First-principles data

r²SCAN run on hexagonal GaN in P63mc, no. 186, wurtzite-type, stretched along [2-1-10] with transverse and shear stresses relaxed to zero finished: true tensile stress (at 15% tensile strain) = 32.3 GPa, true tensile stress (at 17.5% tensile strain) = 35.0 GPa, true tensile stress (at 20% tensile strain) = 37.1 GPa, true tensile stress (at 22.5% tensile strain) = 38.5 GPa, true tensile stress (at 25% tensile strain) = 39.1 GPa, true tensile stress (at 26.4% tensile strain) = 39.0 GPa
RPBE run on Al in Fm-3m, under a constant hydrostatic pressure of 4 GPa, in tension along [100], other stresses relaxed, stress and strain counted from the hydrostatic state finished: true tensile stress (at 15% tensile strain) = 10.2 GPa, true tensile stress (at 17.5% tensile strain) = 11.3 GPa